Calculations on MgCdZn$_2$Se$_4$ in I$\bar{4}$ with HSE06 hybrid DFT yield a theoretical energy band gap of 2.42 eV.

Calculations on Ti$_3$Ni$_4$As$_4$ in P$\bar{4}$3m with r2SCAN meta-GGA yield a volumetric mass density of 6.55 g/cm3, a formation energy ΔE$_{cp}$ relative to the most competing phases of 10 meV per atom and an energy of cohesion of 4.76 eV atom⁻¹.

With r2SCAN meta-GGA, we obtain for La$_3$MnRuS$_7$ in P2$_1$ a ΔE$_f$ of -1.73 eV atom⁻¹.

Calculations on ScNiH$_3$ in Cmcm with r2SCAN meta-GGA yield a volumetric mass density of 4.53 g/cm3, a formation energy ΔE$_{cp}$ relative to the most competing phases of -31 meV per atom, an energy of cohesion of 3.66 eV atom⁻¹ and a DOS(E$_F$) of 0.32 per eV per atom.

Calculations on LiPrSb in P4/nmm with ab initio molecular dynamics (r2SCAN, at a learned potential's melting point) yield an AIMD crystal volume at the calculated melting temperature of 28.13 Å^3/atom.

With r2SCAN meta-GGA, we obtain for the (10$\bar{1}$2) facet of CoRuGa in P6$_3$/mmc a vacuum work function of 4.76 eV.

With r2SCAN+rVV10, we obtain for chalcopyrite CuGaS$_2$ in I$\bar{4}$2d a total magnetic moment per atom of 0.00 Bohr magnetons per atom.

With r2SCAN meta-GGA, we obtain for rock salt ZrN a volumetric mass density of 7.25 g/cm3, a formation energy ΔE$_{cp}$ relative to the most competing phases of 16 meV per atom, an energy of cohesion of 7.17 eV atom⁻¹ and a DOS(E$_F$) of 0.32 per eV per atom. Experimentally, it has a density of 7.09 g/cm³ (cubic, 298 K) and a cohesive energy of 7.51 eV per atom (cubic, atomization energy from thermochemical data at 298 K).

With r2SCAN meta-GGA, we obtain for Zr$_2$Ni$_3$ in Cmcm a volumetric mass density of 7.91 g/cm3, a formation energy ΔE$_{cp}$ relative to the most competing phases of 92 meV per atom, an energy of cohesion of 5.43 eV atom⁻¹ and a DOS(E$_F$) of 0.548 per eV per atom. When Zr2Ni3 (amorphous) is measured, the density is 7.81 g/cm³.

With r2SCAN meta-GGA, we obtain for CaMgF$_4$ in P2/c a volumetric mass density of 3.16 g/cm3, a formation energy ΔE$_{cp}$ relative to the most competing phases of 35 meV per atom and an energy of cohesion of 5.22 eV atom⁻¹.

With r2SCAN meta-GGA, we obtain for Rb$_2$LiMnH$_6$ in P$\bar{3}$m1 a ΔE$_f$ of -0.29 eV atom⁻¹.

Calculations on the (100) facet of CaHoV$_2$O$_6$ in Pc with r2SCAN meta-GGA yield a specific surface energy of 1.50 J/m².

With r2SCAN meta-GGA, we obtain for MnSn in P4/nmm a bulk modulus of 56 GPa.

Calculations on AgSn$_2$As$_3$ in Cc with HSE06 with spin-orbit coupling yield a HSE06 energy gap without minus with spin-orbit interaction of 0.00 eV.

Calculations on the (010) facet of TiIrO$_4$ in Cmmm with r2SCAN meta-GGA yield a vacuum work function of 5.98 eV.

Calculations on Mg$_2$Ni$_9$O$_{13}$ in Cm with r2SCAN meta-GGA yield an average volume per atom of 9.1 Å^3/atom.

With r2SCAN meta-GGA, we obtain for Bi$_4$Mn$_3$ScO$_{12}$ in C2 a bulk modulus of 99 GPa, a modulus of rigidity (G) of 59 GPa and a Young modulus of 148 GPa.

With HSE06 hybrid DFT, we obtain for Gd(C$_6$H$_4$O$_3$N)(SO$_4$)·2H$_2$O in P$\bar{1}$ a theoretical smallest direct band-gap energy E$_g$,dir of 4.02 eV.

Calculations on LiAg$_5$Au$_4$ in P$\bar{1}$ with r2SCAN meta-GGA yield a bulk modulus of 109 GPa.

Calculations on Y2NpS3 in I4/mmm with r2SCAN meta-GGA yield a modulus of rigidity (G) of 50.8 GPa and a Young modulus of 129 GPa.

Calculations on Ni$_3$FeS$_4$ in P$\bar{4}$3m with r2SCAN meta-GGA yield a total magnetic moment per atom of 0.02 Bohr magnetons per atom.

Calculations on Co$_2$ZnSi in P4/mmm with PBEsol+DMFT at 600 K with a fixed double counting, paramagnetic yield a gap in the paramagnetic DMFT spectral function of 0.0 eV, a DFT+DMFT mass enhancement factor of 1.48, a DMFT-calculated electronic heat capacity coefficient per f.u. of 8.1 mJ/(mol K²), a max. local √⟨m_z²⟩ (DMFT) of 1.32 μB and a maximum persistent local magnetic moment along one axis in the paramagnetic state (DMFT) of 0.17 μB.

With r2SCAN+D4, we obtain for HfVI$_6$ in P$\bar{3}$1m an average volume per atom of 38.6 Å^3/atom.

With r2SCAN meta-GGA, we obtain for LaCoSb2 in P4/nmm an energy lowering from the most stable collinear to a non-collinear spin structure of 0.0 meV per magnetic atom, an energy gain of noncollinear order at fixed geometry of 0.0 meV per magnetic atom, a noncoplanar energy gain ΔE vs. the lowest collinear or coplanar spin arrangement of 0.0 meV per magnetic atom, an energy lowering from the trial's own spin structure to the most stable one found, whether collinear or non-collinear of 0.0 meV per magnetic atom, a net moment per magnetic atom from an unconstrained noncollinear calculation of 0.00 μB and a net magnetization after relaxing the spin orientations of 0.00 T.

Calculations on the (110) facet of CaCo$_2$GeN in Cmcm with r2SCAN meta-GGA yield a specific surface energy of 1.51 J/m².

Calculations on Li2MnH4 in Cmmm with the RPA on a reaction (on r2SCAN's orbitals, with some energies from r2SCAN) (remark: from its rivals) yield an average energy to remove all H$_2$ in the random phase approximation of 0.89 eV per molecule.

Calculations on Sr3Pd4As4 in Pmmm with r2SCAN+rVV10 yield a ΔE$_f$ of -0.99 eV atom⁻¹.

Calculations on Hf$_3$RuRh$_4$ in Pbam with r2SCAN meta-GGA yield a total magnetic moment per atom of 0.00 Bohr magnetons per atom.

Calculations on CaMg in Pm$\bar{3}$m with r2SCAN+rVV10 yield a volumetric mass density of 1.73 g/cm3, a formation energy ΔE$_{cp}$ relative to the most competing phases of 17 meV per atom, an energy of cohesion of 2.10 eV atom⁻¹ and a DOS(E$_F$) of 0.77 per eV per atom.

With G0W0 from r2SCAN, we obtain for Mn3Nb6O11 in P-3m1 (start: r²SCAN) a G₀W₀(r²SCAN) bandgap of 1.15 eV, a smallest direct QP gap between same-spin bands from single-shot GW on r2SCAN of 1.52 eV, a CBM exchange splitting ΔE$_{ex}$ (G₀W₀/r²SCAN) of 0.00 eV and a quasiparticle spin splitting of the VB edge in r²SCAN-based G_0W_0 of 0.00 eV.

Calculations on Tl3PmSe3 in P21/m with G0W0 from HSE06 (remark: 4f levels left out) yield a lowest direct HSE06+G0W0 bandgap of 2.41 eV and a minimum direct gap minus fundamental gap (G0W0 on HSE06) of 0.47 eV.

Calculations on Pm5Cu6 in Cmmm with r2SCAN meta-GGA yield a volumetric mass density of 7.56 g/cm3, a formation energy ΔE$_{cp}$ relative to the most competing phases of 21 meV per atom and a DOS(E$_F$) of 0.72 per eV per atom.